the gas-phase reaction of CuI with (CH3)3CNH2 giving Cu((CH3)3CNH) and HI was studied in ωB97X-D3(BJ), where its entropy of reaction at 298 K and 1 bar equals -1.8 J/(mol K) and its ΔZPE of reaction equals -17.9 kJ mol⁻¹.
Within RPBE//r2SCAN+rVV10, the (10-10) surface of AlN, capped with one OH per top-layer Al and one H per top-layer N, in which 6.5 OH per nm² have been replaced by Br (simulation cell with a 0.93 nm² cross-section parallel to the surface) (remark: the starting surface has a lower form) is found to have a modification-induced vacuum level shift, measured against the potential deep inside the slab of 1.33 eV.
Within r2SCAN ΔSCF on r2SCAN+rVV10 geometries, a surface Ga atom (bonded to 3 O, and to N of the adsorbate; 0.2 Å below the adsorbate-free surface's top heavy atom; one of 3 alike) beside intact adsorbed HfCp(NMe2)3 on bare β-Ga2O3(010) (coverage 0.73 per nm²) (remark: its lab check passed, but had no case like this; the surface is metastable, as it has a lower form; partly dissociated, with a bond stretched by over 18%; its calibration, in a metal, may not carry over; a bond of the surface opens) is found to have a Ga 2p3/2 BE (vs. E_vac of the adsorbate-free surface, one-point calibration to experiment) of 1122.99 eV.
Within HSE06-D3(BJ)//r2SCAN+rVV10, the reaction O-Co(C5H5)* + N2H4 → O-Co(NHNH2)* + CpH (co-reactant's ligand exchange; following O-H* + CoCp2 → O-Co(C5H5)* + CpH; the grafted Co is bonded to one O and one OH of the surface) on α-cristobalite SiO2(101) terminated by 4.9 non-geminal single silanol groups per nm² (cell cross-section 1.63 nm² parallel to the surface) (remark: not checked against measurements; its electronic state is in doubt; the reference surface isn't in its lowest form) is found to have a binding energy before reaction (negative if bound) of -1.42 eV, a reaction energy at the most stable site found, from separated reactants to separated products of 1.07 eV and a pre-desorption reaction energy, from separated reactants to adsorbed products of -0.03 eV.
cation-codoped polar orthorhombic HfO2 containing La (3.12% of cation sites) and V (3.12% of cation sites) (no applied stress, random alloy modelled by one Hf30LaVO64 SQS, single-domain, axis convention: 1 the longest axis, 3 parallel to P on the fluorite-referenced branch) was studied in hybrid DFT (HSE06) (remark: not checked against measurements), where its d33 piezoelectric coefficient equals -2.2 pm/V, its d31 piezoelectric coefficient equals -8.9 pm/V, its d32 piezoelectric coefficient equals -0.9 pm/V, its d15 piezoelectric coefficient equals -10.2 pm/V, its d24 piezoelectric coefficient equals 5.7 pm/V and its piezoelectric strain coefficient d33,f of a laterally clamped film, along c equals -4.23 pm/V.
Within hybrid DFT (HSE06), extra O atom at an interstitial site near the amorphous Al2O3/amorphous InGaZn4O7 interface (0.1 Å into a-Al2O3 from interface 1, q = +2: 2 O neighbors, q = -2: 2 Al + 3 Zn neighbors, EF = E_VBM(a-InGaZn4O7), O2 molecule reference) (remark: one site in one model; includes a wider rearrangement of the stack; the defect moves or rebonds away from this site; not converged with the cell's size; not checked against measurements) is found to have a ΔEf, charge state -2 of 3.95 eV.
Within r2SCAN+rVV10, the band of the antisymmetric C-H stretch of CH3 bonded to N (the higher in wavenumber of 2 such; one mode per cell) at the reacting site after the step SiMe3(NMe2) → SiMe3* + NMe2* on bare (-111) surface of monoclinic ZrO2 (cell covering 1.3 square nanometres) (remark: not checked against measurements; the product may have lower forms) is found to have an IR intensity per cell with the field normal to the surface of 3.7 km/mol.
A pair made of an As substitutional on Si and a P substitutional on Si (As(Si)–P(Si)) in 4H-SiC (4H polytype, charge 0, on the Si site with 4 C at 1.88 to 1.89 Å and the Si site with 4 C at 1.89 to 1.90 Å, atom: P with 4 C at 1.67 to 1.94 Å, part of the defect) was studied in HSE06 ΔSCF on r2SCAN geometries (remark: such values missed their lab check, which had only other elements), where its ΔEB(P 2p) relative to P_Si (q = +1) equals -1.33 eV.